First-principles data

Compound; Symmetry; Method; Result
MnRb₂S₄Zr; Fddd, No. 70; r²SCAN+rVV10; calculated least direct gap 2.14 eV
Li₂RbSb; Pmmn, No. 59; hybrid DFT (HSE06); "calculated least direct gap 1.41 eV; calculated band gap with spin-orbit coupling 1.35 eV; calculated least direct gap with spin-orbit coupling 1.35 eV"
Br₈CdK₃Na₃; R3̄m, No. 166; hybrid DFT (HSE06); "calculated least direct gap 4.62 eV; calculated band gap with spin-orbit coupling 4.55 eV"
C22H18Cr2HgO10; P-1; hybrid DFT (HSE06); "calculated least direct gap 3.41 eV; calculated band gap with spin-orbit coupling 3.43 eV; calculated least direct gap with spin-orbit coupling 3.45 eV"
C₁₄H₁₂O₁₀Pb₂S₂; P2₁/c, No. 14; hybrid DFT (HSE06); "calculated least direct gap 3.92 eV; calculated band gap with spin-orbit coupling 3.83 eV; calculated least direct gap with spin-orbit coupling 3.90 eV"
As₄H₁₀MnO₁₆; P1̄, No. 2; r²SCAN+U+rVV10; calculated least direct gap 2.72 eV
F₅SbZn; C2/c, No. 15; DFT (r2SCAN); "calculated least direct gap 4.81 eV; calculated band gap with spin-orbit coupling 4.77 eV"
AuLiNa₂Se₂; Ibam, No. 72; hybrid DFT (HSE06); "calculated least direct gap 3.54 eV; calculated band gap with spin-orbit coupling 2.96 eV; calculated least direct gap with spin-orbit coupling 3.43 eV"